Simulation summary

A surface Ni atom (bonded to 6 Al and 4 Ni, and to Mo of the adsorbate; 0.1 Å below the adsorbate-free surface's top heavy atom; one of 2 alike) beside reacted Mo(CO)6 (split into C5MoO5 (on Al and Ni) and CO (on Ni)) on bare (110) face of NiAl (adsorption density 1.08 nm⁻²) was studied in PBEsol ΔSCF on r2SCAN+rVV10 geometries (remark: its lab check passed, but had no case like this; other products may be lower), where its Ni 2p3/2 BE (vs. EF, one-point calibration to experiment) equals 852.58 eV and its Ni 2p3/2 binding energy shift relative to the substrate peak equals -0.29 eV.
A surface Ni atom (bonded to 4 Si, and to Cl of the adsorbate; 0.1 Å above the adsorbate-free surface's top heavy atom; one of 2 alike) beside intact adsorbed SiHCl3 on clean NiSi(010) (Pnma setting, b the shortest axis) (adsorption density 0.89 nm⁻²) was studied in r2SCAN ΔSCF on r2SCAN+rVV10 geometries (remark: its lab check passed, but had no case like this; the thin slab distorts; the surface is metastable, as it has a lower form; its calibration, in a metal, may not carry over; at best metastable, as a reacted form is lower), where its Ni 2p3/2 BE (vs. EF, one-point calibration to experiment) equals 852.88 eV.